First-principles data

ordered In0.75Al0.25Sb (Cm, monoclinic), (010) plane strained biaxially by +2%; PET-OMat-S+D3(BJ) (machine-learned potential); average volume per atom 34.3 Å^3/atom
Al3B5N8 (Cm, monoclinic), +1% [100] uniaxial strain; PBEsol; calculated band-gap energy 3.16 eV